DFT results

According to rev-vdW-DF2, CH3O on Ru(10-15) precovered with C6H10 (2,3-dimethylbutadiene) at 1.2 per nm² (1.69 nm² cell, dmbd: 2,3-dimethylbutadiene) (remark: this method missed its lab check on clean surfaces; the clean surface's cell may differ in width) has a ΔE_ads relative to the clean surface (positive = weaker adsorption) of -0.03 eV.
At the r2SCAN+rVV10//rev-vdW-DF2 level, AlH(CH3)2 adsorbed on Al/Co-terminated CoAl(110) precovered with 6.6 CO per nm² (0.91 nm² cell) (remark: the same calculation in rev-vdW-DF2 missed its lab check on clean surfaces; an adsorbed state may be short-lived; it may split as it lands; the slab's lower magnetic state isn't used) shows a ΔE_ads relative to the clean surface (positive = weaker adsorption) of 0.46 eV.
According to RPBE//rev-vdW-DF2, Co(EtCp)2 adsorbed on Si-terminated CoSi2(111) precovered with 16.1 Si per nm² (surface cell area 1.49 nm²) (remark: the same calculation in rev-vdW-DF2 missed its lab check on clean surfaces; includes a transfer of charge that depends on the cell, and is probably overstated; it binds differently on the clean surface) has a ΔE_ads relative to the clean surface (positive = weaker adsorption) of 0.18 eV.
At the RPBE//rev-vdW-DF2 level, CH3O adsorbed on Ir(111) precovered with 1.9 (MeCp) per nm² (1.61 nm² cell) (remark: the same calculation in rev-vdW-DF2 missed its lab check on clean surfaces; the clean surface's cell may differ in width) shows a ΔE_ads relative to the clean surface (positive = weaker adsorption) of 0.19 eV.
At the r2SCAN+rVV10//rev-vdW-DF2 level, SiH2Cl2 adsorbed on Si-terminated TaSi2(10-12) precovered with 7.9 Br per nm² (1.53 nm² cell) (remark: the same calculation in rev-vdW-DF2 missed its lab check on clean surfaces; the surface itself rearranges; an adsorbed state may be short-lived; it may split as it lands; the layer has a lower arrangement that the search missed; may include a further rebuilding of the surface; it binds differently on the clean surface) shows a ΔE_ads relative to the clean surface (positive = weaker adsorption) of 0.58 eV.
At the RPBE//rev-vdW-DF2 level, SiH3SiH2 on Si-terminated Mo3Si(110) with a preadsorbed PF3 density of 3.7 × 10¹⁴ cm⁻² (surface cell area 1.35 nm²) (remark: the same calculation in rev-vdW-DF2 missed its lab check on clean surfaces; the layer rearranges into a higher form than its reference, and a lower one may exist; an adsorbate has partly split) shows a ΔE_ads relative to the clean surface (positive = weaker adsorption) of 1.22 eV.
According to RPBE//rev-vdW-DF2, HCO adsorbed on Mo(110) precovered with 2.3 (EtCp) per nm² (1.75 nm² cell) (remark: the same calculation in rev-vdW-DF2 missed its lab check on clean surfaces; the clean surface's cell may differ in width) has a ΔE_ads relative to the clean surface (positive = weaker adsorption) of 0.49 eV.
At the optB88-vdW//rev-vdW-DF2 level, Ni(dmap)2 adsorbed on Al/Ni-terminated NiAl(110) precovered with 1.8 dmap per nm² (1.64 nm² cell, dmap: 1-dimethylamino-2-propoxide) (remark: the same calculation in rev-vdW-DF2 missed its lab check on clean surfaces; the search may have missed a lower arrangement of the layer; the clean surface was searched harder than the layer; it binds differently on the clean surface) shows a ΔE_ads relative to the clean surface (positive = weaker adsorption) of 1.27 eV.
At the RPBE//rev-vdW-DF2 level, CO adsorbed on Al-terminated RuAl(100) precovered with 11.2 CO per nm² (surface cell area 1.07 nm²) (remark: the same calculation in rev-vdW-DF2 missed its lab check on clean surfaces; it binds differently on the clean surface) shows a ΔE_ads relative to the clean surface (positive = weaker adsorption) of 0.61 eV.
At the RPBE//rev-vdW-DF2 level, TiCl4 adsorbed on Al-terminated Al3Ti(110) precovered with 3.6 CH3CH(CH2)CH3 per nm² (1.4 nm² cell) (remark: the same calculation in rev-vdW-DF2 missed its lab check on clean surfaces; it binds differently on the clean surface) shows a ΔE_ads relative to the clean surface (positive = weaker adsorption) of 1.38 eV.
According to optB88-vdW//rev-vdW-DF2, Si3H8 adsorbed on Si-terminated tetragonal MoSi2(112) precovered with 2.4 (CH3)3CN per nm² (surface cell area 1.65 nm²) (remark: the same calculation in rev-vdW-DF2 missed its lab check on clean surfaces; the clean surface's cell may differ in width) has a ΔE_ads relative to the clean surface (positive = weaker adsorption) of 0.08 eV.
According to rev-vdW-DF2, CO adsorbed on silicon-terminated NiSi2(111) after deposition of 15.6 at./nm² of silicon (surface cell area 1.15 nm²) (remark: this method missed its lab check on clean surfaces; it binds differently on the clean surface) has a ΔE_ads relative to the clean surface (positive = weaker adsorption) of 0.15 eV.
At the optB88-vdW//rev-vdW-DF2 level, adsorbed NbCl5 on Si-terminated NbSi2(10-12) carrying 5.2 pre-adsorbed I per nm² (surface cell area 1.53 nm²) (remark: the same calculation in rev-vdW-DF2 missed its lab check on clean surfaces; it may split as it lands; the clean surface was searched harder than the layer; it binds differently on the clean surface) shows a ΔE_ads relative to the clean surface (positive = weaker adsorption) of 1.48 eV.
At the rev-vdW-DF2 level, SiHCl3 adsorbed on Si-terminated MnP-type RhSi(011) (axes b < a < c) precovered with 7.6 Cl per nm² (1.58 nm² cell) (remark: this method missed its lab check on clean surfaces; it binds differently on the clean surface) shows a ΔE_ads relative to the clean surface (positive = weaker adsorption) of 0.17 eV.
At the RPBE//rev-vdW-DF2 level, Rh(MeCp)(chd) adsorbed on Rh(211) precovered with 7.9 O per nm² (1.78 nm² cell, chd: 1,3-cyclohexadiene) (remark: the same calculation in rev-vdW-DF2 missed its lab check on clean surfaces; the layer rearranges into a higher form than its reference, and a lower one may exist; an adsorbate's ring lies on the surface, and has nearly left its metal; it binds differently on the clean surface) shows a ΔE_ads relative to the clean surface (positive = weaker adsorption) of 1.99 eV.
According to RPBE//rev-vdW-DF2, HI adsorbed on Si-terminated PtSi(011) (axes b < a < c) precovered with 6.3 I per nm² (1.58 nm² cell) (remark: the same calculation in rev-vdW-DF2 missed its lab check on clean surfaces; the surface itself rearranges; an adsorbed state may be short-lived) has a ΔE_ads relative to the clean surface (positive = weaker adsorption) of -0.07 eV.